Computed values

Q: What does r²SCAN give for PbLa₂TiO₆ (R-3) (remark: doubtful)?
A: The hole conductivity effective mass (directional harmonic mean) is 0.830 mₑ.